Simulation summary

structurally distorted (100)-oriented cubic TaN with a bare surface, surface Ta atom (bonded to 5 N, and to Si of the adsorbate; 0.6 Å below the adsorbate-free surface's top heavy atom) beside intact adsorbed SiCl4, adsorbate coverage of 0.65 per nm² by PBEsol ΔSCF on r2SCAN+rVV10 geometries (remark: its lab check passed, but had no case like this; the thin slab distorts; the surface is metastable, as it has a lower form; partly dissociated, with a bond stretched by over 18%; the slab is probably too thin, so it may be 0.4 eV off; its calibration, in a metal, may not carry over; at best metastable, as a reacted form is lower) => binding energy of the Ta 4f7/2 photoemission line (zero at the Fermi level, calibrated using one measured line) 23.69 eV
clean (110) surface of tantalum, surface Ta atom (bonded to 10 Ta, and to S of the adsorbate; 0.1 Å above the adsorbate-free surface's top heavy atom; one of 2 alike) beside intact adsorbed EtSH, adsorbate coverage of 0.81 per nm² by RPBE ΔSCF on r2SCAN+rVV10 geometries (remark: its lab check passed, but had no case like this; at best metastable, as a reacted form is lower) => binding energy of the Ta 4f7/2 photoemission line (zero at the Fermi level, calibrated using one measured line) 21.93 eV, Ta 4f7/2 binding energy shift relative to the substrate peak 0.36 eV